| formula | space group | theory | remark | formation energy [eV per atom] | measured |
|---|---|---|---|---|---|
| YCuAu2 | P4/mmm | DFT-PBEsol | - | -0.37 | - |
| TiRh₂Al | I4/mmm | OFR2 | - | -1.01 | - |
| MgAu₂GeS₄ | I-4 | DFT-r2SCAN | - | -0.49 | - |
| TaIrNi | Imm2 | optB86b-vdW | doubtful: it includes the strain energy of another functional's geometry | -0.44 | - |
| Na₂S₃ | Fdd2 | DFT-r2SCAN | - | -0.81 | Na2S3 (phase not stated): formation enthalpy -103.4 kcal/mol, or -0.8968 eV/atom (298 K) |
| Ti₂SeO | P-62m | MACE-MPA-0 (machine-learned potential) | - | -1.34 | - |
| I₄BrF₃ | Imm2 | r2SCAN+D3(BJ) | - | -0.79 | - |
| MnZn₃Te₄ | P-42m | DFT-r2SCAN | - | -0.56 | - |
| Mg₂Sc₂Ir₄B | I4/mmm | DFT-r2SCAN | - | -0.75 | - |
| GaInSSe | R3m | SevenNet-0 (machine-learned potential) | - | -0.38 | - |
| La₆MoO₁₂ | R-3 | optB88-vdW | doubtful: it includes the strain energy of another functional's geometry | -3.54 | - |
| ZnHg4SSeTe3 | Cm | PET-MAD-S 1.6+D3(BJ) (machine-learned potential) | - | -0.30 | - |
| Cu₃Al | I4/mmm | DFT (LDA) | doubtful: it includes the strain energy of another functional's geometry | -0.20 | Cu3Al (phase not stated): formation enthalpy -16.8 kcal/mol (298 K) |
| LuAlBr₄Cl₂ | C2 | optB88-vdW | - | -1.96 | - |
| BaSrCu₂S₂F₂ | P4mm | optB86b-vdW | doubtful: it includes the strain energy of another functional's geometry | -2.23 | - |
| WRu₃ | Pm-3m | TM | doubtful: it includes the strain energy of another functional's geometry | -0.01 | - |
| SnPbSi | P-3m1 | DFT (LDA) | - | 0.36 | - |
| Cs2TeBr4I2 | I4/mmm | LAK | - | -1.30 | - |
| delafossite ScCuO₂ | R-3m | DFT-r2SCAN | - | -2.62 | - |
| Pb₄Cd₂S₃Se₃ | C2/m | r2SCAN-L | doubtful: it includes the strain energy of another functional's geometry | -0.67 | - |
| SnPd₂Cu | Fm-3m | TPSS | doubtful: it includes the strain energy of another functional's geometry | -0.43 | - |
| HfPdGe₂ | P4/mmm | N12 | - | -0.61 | - |
| Na2BaSnO4 | I-42m | r2SCAN+D3(BJ) | - | -2.12 | - |
| CaCu2 | Imma | OFR2 | doubtful: it includes the strain energy of another functional's geometry | -0.09 | - |